transition-state theory on rev-vdW-DF2//r2SCAN+rVV10 run on a-SiO₂ with a surface OH coverage of 4.1 per nm², reaction O-H* + Ru(tmm)(CO)3 → O-Ru(CO)3(tmm·H)* (Ru(tmm)(CO)3 = tricarbonyl(trimethylenemethane)ruthenium) at a full inhibitor layer of phenol (bound by phenol + OH* → C6H5O* + H2O; 4.1 per nm²), less one molecule per cell,, 10 Pa gas pressure, 1.45 nm² cell (remark: not checked against measurements; from a constrained structure, not a true saddle; one patch of a glass that a learned potential made; the slab has a lower form; with estimated vibrations) finished: common logarithm of the forward reaction rate coefficient (per second, from the adsorbed state) at 250 °C = -6.5